{"compound": "2H-MoSe₂ (space group P63/mmc) doped with 2.0×10²¹ cm⁻³ bromine occupying 6.25% of the selenium sites", "system": "neutral dopants periodically arranged in the layered bulk, cell fixed to the undoped r2SCAN+rVV10 one, spin-orbit interaction omitted", "method": "r2SCAN on r2SCAN+rVV10 geometries", "remark": "not checked against measurements", "energy of the conduction valley at 0.25 of the way from K to H relative to the band edge (undoped host) [eV]": 0.179, "change on doping in the energy of the conduction valley at 0.25 of the way from K to H relative to the band edge [eV]": 0.204, "depth of the valence valley at K below the valence band edge (undoped host) [eV]": 0.323, "change on doping in the depth of the valence valley at K below the valence band edge [eV]": -0.037}